Calculated properties

bare β-Si3N4 (0001) surface, surface N atom (bonded to 2 Si, and to Si of the adsorbate; 0.1 Å below the adsorbate-free surface's top heavy atom) beside the adsorbed product of the step SiMe3(NMe2) → SiMe3* + NMe2*, surface coverage 0.67 nm⁻² by r2SCAN+rVV10 (remark: the surface is metastable, as it has a lower form; the product may have lower forms) -> minimum N–Si bond length 1.74 Å, d_max(N–Si) 1.76 Å, surface–adsorbate N–Si bond length 1.79 Å